Calculated properties

Crystal	Case	Theory	Remark	Result
gas-phase reaction Si(CH3)3(N(CH3)2) + Si(NH2)4 → Si(CH3)3(NH2) + Si(NH2)3(N(CH3)2)	second reactant: a molecular model of an amino group; surface modeled: silicon nitride	r2SCAN-D4//ωB97X-D3(BJ)	not checked against measurements	ΔHTS (298 K, singlet, step 2 of 2, vs. separated reactants) 105.4 kJ/mol
N in bcc Mo at the Σ = 3 symmetric tilt boundary, GB plane (112), rotation axis [1-10]	lowest-energy interstitial site, one solute atom per 0.73 nm²	r2SCAN	this method missed its lab check	segregation energy with respect to the interstitial solute in bulk Mo (negative if bound) -1.46 eV